Simulation summary

LaPd2 (Cmcm, orthorhombic)
functional: r²SCAN
remark: metallic, and in good metals electrons carry most of the heat
Pugh's ductility index (B/G): 3.67
vl: 3.79 km s⁻¹
vt: 1.70 km s⁻¹
Debye-averaged speed of sound: 1.91 km s⁻¹
Debye temperature (ΘD): 206 K
minimum lattice thermal conductivity: 0.52 W m-1 K-1

Y2Ir3Pd2B4 (Fmmm, orthorhombic)
functional: r²SCAN
remark: metallic, and in good metals electrons carry most of the heat
Pugh's ductility index (B/G): 2.68
vl: 5.24 km s⁻¹
vt: 2.62 km s⁻¹
Debye-averaged speed of sound: 2.94 km s⁻¹
Debye temperature (ΘD): 363 K
minimum lattice thermal conductivity: 1.0 W m-1 K-1

BaPtIrO6 (P312, trigonal)
functional: r²SCAN
Pugh's ductility index (B/G): 2.85
vl: 4.43 km s⁻¹
vt: 2.17 km s⁻¹
Debye-averaged speed of sound: 2.43 km s⁻¹
Debye temperature (ΘD): 292 K
minimum lattice thermal conductivity: 0.79 W m-1 K-1

Ti4IrCu (P4/mmm)
functional: r²SCAN
remark: metallic, and in good metals electrons carry most of the heat
Pugh's ductility index (B/G): 2.06
vl: 5.68 km s⁻¹
vt: 3.09 km s⁻¹
Debye-averaged speed of sound: 3.44 km s⁻¹
Debye temperature (ΘD): 413 K
minimum lattice thermal conductivity: 1.1 W m-1 K-1

Y3Ag4Si4 (Immm, orthorhombic)
functional: r²SCAN
remark: metallic, and in good metals electrons carry most of the heat
Pugh's ductility index (B/G): 1.61
vl: 5.41 km s⁻¹
vt: 3.16 km s⁻¹
Debye-averaged speed of sound: 3.50 km s⁻¹
Debye temperature (ΘD): 389 K
minimum lattice thermal conductivity: 0.91 W m-1 K-1

Sc2MnSi (Amm2, orthorhombic)
functional: r²SCAN
remark: metallic, and in good metals electrons carry most of the heat
Pugh's ductility index (B/G): 1.77
vl: 5.90 km s⁻¹
vt: 3.35 km s⁻¹
Debye-averaged speed of sound: 3.73 km s⁻¹
Debye temperature (ΘD): 417 K
minimum lattice thermal conductivity: 0.99 W m-1 K-1

BaMg2ZnSe4 (Cmcm, orthorhombic)
functional: r2SCAN+rVV10
Pugh's ductility index (B/G): 2.10
vl: 4.26 km s⁻¹
vt: 2.30 km s⁻¹
Debye-averaged speed of sound: 2.57 km s⁻¹
Debye temperature (ΘD): 265 K
minimum lattice thermal conductivity: 0.59 W m-1 K-1

Y3Zn4Sn2 (C2/m, monoclinic)
functional: r²SCAN
remark: metallic, and in good metals electrons carry most of the heat
Pugh's ductility index (B/G): 1.52
vl: 4.59 km s⁻¹
vt: 2.72 km s⁻¹
Debye-averaged speed of sound: 3.01 km s⁻¹
Debye temperature (ΘD): 320 K
minimum lattice thermal conductivity: 0.71 W m-1 K-1